β-Si₃N₄(0001), bare and reconstructed, one impact of a neutral 5 eV H atom, incident along the normal, on a line that passes 1.78 Å from N 0.8 Å below the top and 0.46 Å from Si 1.9 Å below the top, slab at 0 K, depths below the host's highest atom, negative above it; r2SCAN molecular dynamics (remark: one trajectory, not a mean); instantaneous projectile kinetic energy (t = 12.6 fs): 4.05 eV; instantaneous projectile kinetic energy (t = 14.8 fs): 4.46 eV; instantaneous projectile kinetic energy (t = 16.9 fs): 4.59 eV; instantaneous projectile kinetic energy (t = 19 fs): 4.58 eV; instantaneous projectile kinetic energy (t = 23.3 fs): 4.55 eV; instantaneous projectile kinetic energy (t = 25.4 fs): 4.54 eV
(2×1)-reconstructed silicon (100) surface with one bromine atom bonded to each dimer atom, one impact of a neutral 25 eV Kr atom, incident along the normal, on a line that passes 0.93 Å from Br 2.1 Å above the top and 0.70 Å from Si at the top, slab at 0 K, depths below the host's highest atom, negative above it; r2SCAN molecular dynamics (remark: one trajectory, not a mean); instantaneous projectile kinetic energy (t = 69.5 fs): 6.57 eV; instantaneous projectile kinetic energy (t = 106.9 fs): 2.72 eV; instantaneous projectile kinetic energy (t = 190.9 fs): 0.49 eV; instantaneous projectile kinetic energy (t = 307.9 fs): 1.54 eV; instantaneous projectile kinetic energy (t = 373.9 fs): 1.70 eV